Calculated properties

Formula & Symmetry & Theory & Remark & Result \\
\hline
CsCaPuBr6 & P-31c & r2SCAN+rVV10 & - & spacing between the uppermost valence band and the next one of like spin 0.00 eV; splitting between the highest spin-up and highest spin-down valence states 1.89 eV \\
Rb3NdAc2S6 & C2/m & r2SCAN+rVV10 shifted to the HSE06 gap & 4f levels left out & optical absorption edge at 1 μm⁻¹ (direct transitions only) 3.72 eV; calculated E_onset − Eg 0.18 eV; optical absorption edge at 10 μm⁻¹ (direct transitions only) 3.88 eV; α at 589 nm (direct transitions only) 0.00 per μm; ideal solar cell efficiency for a 0.5 μm thick absorber with direct absorption only 0.5 % \\
Ca2Pd2Si & Immm & r2SCAN & metallic, and in good metals electrons carry most of the heat & carrier thermal conductivity at 300 K according to the Wiedemann–Franz law 37 W/(m·K); B/G 2.22; longitudinal speed of sound 4.86 km s⁻¹; transverse sound velocity 2.58 km s⁻¹; mean sound velocity vm 2.88 km s⁻¹; Debye temperature 312 K; κ_min 0.74 W/(m·K) \\
Y2ScAlC & P4/mmm & r2SCAN & metallic, and in good metals electrons carry most of the heat & B/G 1.21; longitudinal speed of sound 6.85 km s⁻¹; transverse sound velocity 4.30 km s⁻¹; mean sound velocity vm 4.73 km s⁻¹; Debye temperature 505 K; κ_min 1.1 W/(m·K) \\
Ca3OsN3 & P63/m & r2SCAN & - & osmium 5d occupation number per atom 6.1; mean energy of the filled osmium 5d states measured from the Fermi level -4.66 eV; nitrogen 2p occupation number per atom 4.4; mean energy of the filled nitrogen 2p states measured from the Fermi level -4.44 eV \\
TlVO2F2 & P21/m & r2SCAN & - & calculated band gap Eg 1.96 eV \\
FeSnSbO6 & P-31c & r2SCAN+U & - & mean atomic volume 11.4 A^3/atom \\
Ca3Fe3N5 & P-1 & r2SCAN & - & elastic modulus c11 198 GPa; elastic modulus c12 84.3 GPa; elastic modulus c13 60.2 GPa; elastic modulus c22 163 GPa; elastic modulus c23 83.7 GPa; elastic modulus c33 181 GPa \\
CaZrB4 & P6/mmm & r2SCAN & - & B–B nearest-neighbor distance 1.85 angstrom; minimum Zr–B interatomic distance 2.54 angstrom; minimum Ca–B interatomic distance 2.77 angstrom \\
Nd3MnGaS7 & P63 & r2SCAN & - & G 31.9 GPa; Young's modulus (Y) 81.6 GPa; Poisson's ratio ν 0.28; crystal density 4.86 g/cm3; K 60.5 GPa; universal anisotropy index (5G_V/GR + KV/KR − 6) 0.71 \\
Zr6ON5 & C2/m & r2SCAN & - & principal EFG component Vzz at the O site -0.29 ×10²¹ V/m²; ηQ(O) 0.89; O quadrupolar coupling constant CQ (absolute value) 0.181 MHz; highest NQR transition frequency for O 0.049 MHz \\
orthorhombic perovskite MgTiO3 & Pnma & r2SCAN & - & titanium 3d occupation number per atom 2.0; mean energy of the filled titanium 3d states measured from the valence band edge -3.28 eV; oxygen 2p occupation number per atom 5.1; mean energy of the filled oxygen 2p states measured from the valence band edge -2.27 eV \\
TiMoGe & Pmmn & r2SCAN & - & unscreened plasma frequency 3.03 eV; square root of the mean-square Fermi velocity 3.10 ×10⁵ m/s; figure of merit ρ0λ 17.9 ×10⁻¹⁶ Ω m²; minimum plasma energy ħω_p 2.08 eV; maximum Drude plasma frequency 3.43 eV; best-axis ρλ 14.3 ×10⁻¹⁶ Ω m² \\
C15H9ClO & P21 & r2SCAN+rVV10 & - & ⟨q_Bader⟩(C) 0.05 e; ⟨q_Bader⟩(H) 0.08 e; ⟨q_Bader⟩(O) -1.18 e; ⟨q_Bader⟩(Cl) -0.26 e \\
Gd3ONS2 & C2/m & r2SCAN & - & conduction-band effective mass 1.20 m₀ \\
BaBO2(OH) & P21/c & r2SCAN & - & barium 5p occupation number per atom 5.9; mean energy of the filled barium 5p states measured from the valence band edge -10.45 eV; hydrogen 1s occupation number per atom 0.4; mean energy of the filled hydrogen 1s states measured from the valence band edge -6.78 eV; boron 2p occupation number per atom 1.1; mean energy of the filled boron 2p states measured from the valence band edge -3.96 eV \\
PdSO4 & Cc & r2SCAN+rVV10 & - & electron effective mass parallel to the layers 0.89 m₀; n-type DOS effective mass 4.0 m₀; conduction-band effective DOS at 300 K 2e+20 cm^-3; energy offset of the second conduction band from the first 0.00 eV; mh 12 m₀; effective mass of holes within the layers 8.7 m₀ \\
SrCaZn2As3 & C2/m & r2SCAN & - & zinc 3d occupation number per atom 10; mean energy of the filled zinc 3d states measured from the valence band edge -7.56 eV; arsenic 4s occupation number per atom 1.8; mean energy of the filled arsenic 4s states measured from the valence band edge -10.96 eV; arsenic 4p occupation number per atom 4.7; mean energy of the filled arsenic 4p states measured from the valence band edge -2.70 eV \\
Ba3Ag2Zn4 & C2/m & r2SCAN & - & G 8.9 GPa; Young's modulus (Y) 24.6 GPa; Poisson's ratio ν 0.38; crystal density 5.71 g/cm3; K 31.8 GPa; universal anisotropy index (5G_V/GR + KV/KR − 6) 0.29 \\
CaPd2P2 & P4/nmm & r2SCAN & - & unscreened intraband plasma energy 4.14 eV; smallest principal value of unscreened ħω_p 3.09 eV; lowest plasmon energy ħω_pl 17.25 eV; −ε′/ε″ (633 nm) 0.87; αs (opaque sample) 39 %; daylight transmittance of a 10 nm film 45 % \\
Fr2PuBr6 & Fm-3m & r2SCAN+rVV10 & - & absolute value of the spin moment μS at the Pu site (SOC included) 3.81 Bohr magnetons \\
Sc2Ni3Cu & P63/mmc & r2SCAN & - & minimum Ni–Cu interatomic distance 2.43 angstrom; minimum Sc–Ni interatomic distance 2.81 angstrom \\
LiCuF3 & Cc & r2SCAN+U & - & copper 3d occupation number per atom 9.1; mean energy of the filled copper 3d states measured from the valence band edge -2.77 eV; fluorine 2p occupation number per atom 5.8; mean energy of the filled fluorine 2p states measured from the valence band edge -2.99 eV \\
SrMg2RhGa & P4/mmm & r2SCAN & - & G 24.7 GPa; Young's modulus (Y) 64.6 GPa; Poisson's ratio ν 0.31; crystal density 4.28 g/cm3; K 56.0 GPa; universal anisotropy index (5G_V/GR + KV/KR − 6) 6.0 \\